Calculated properties

crystal, symmetry, case, theory, remark, result
HfHCp(NH)Cl adsorbed on Hf/N-terminated HfN(100), -, -, rev-vdW-DF2, -, sum of net atomic Bader charges over the adsorbate -1.05 e; work function change upon adsorption at one adsorbate per 1.03 nm² 0.37 eV; maximum harmonic vibrational wavenumber of the adsorbate 3445 cm⁻¹
platinum dialuminide, Fm-3m, "Sb on the Al site, chemical potentials bounded by the elemental phases or spontaneous vacancy formation, competing compounds not considered", r2SCAN meta-GGA, not checked against measurements, heat of solution of bulk antimony at the Pt-rich limit -0.43 eV; heat of solution of bulk antimony at the Al-rich limit 1.02 eV
layered hexagonal (held flat) Al0.75Sc0.25N with O on 6.25% of the anion sites and compensating vacancies on 2.08% of the cation sites, -, "clamped to the wurtzite phase's (0001) plane at +1% biaxial strain, one quasi-random Al35Sc12N45O3 cell", r2SCAN meta-GGA, not checked against measurements, lattice constant a 3.257 angstrom; c lattice parameter 4.429 angstrom
"orthorhombic Hf0.5Zr0.5O2 slab between the (111) surfaces of two TiN electrodes, with a further 5.6 O atoms per square nanometre", -, added N atom (bonded to 3 Ti at 2.08 to 2.26 Å and 2 Hf at 2.09 to 2.25 Å; 1.5 Å outside the electrode's outer plane that the polarization points towards) at N on O's site (1.5 Å outside the electrode's outer plane that the polarization points towards) in a stack, PBEsol ΔSCF on r²SCAN geometries, atoms' shifts narrowly missed their lab check; one small model of the interface; the oxide has a head-to-head domain wall, "N 1s XPS peak position in binding energy (E_F = 0, calibrated to one measured peak) 397.43 eV; N 1s core-electron binding energy (CEBE) minus its mean inside the electrode without the defect 0.19 eV; initial-state (IS) core-level shift ΔE_IS of N 1s, with the mean binding energy inside the electrode of the defect-free system taken as zero -0.05 eV; screening term of ΔBE(N 1s) vs. avg. BE inside the electrode without the defect 0.24 eV"